DFT results

formula & symmetry & system & theory & remark & result \\
\hline
Fe₂S₃ & R3̄c, rhombohedral & uniaxial ε_[0001] = +3%, ε_⊥ = 0 & GGA-PBE & doubtful & density of electronic states g(E) within roughly 0.2 eV on either side of the Fermi level 0.639 states/eV per atom \\
ordered Mg₀.₅Zn₀.₅Se & P3m1, trigonal & - & vdW-DF-cx & - & calculated energy band gap 1.7 eV \\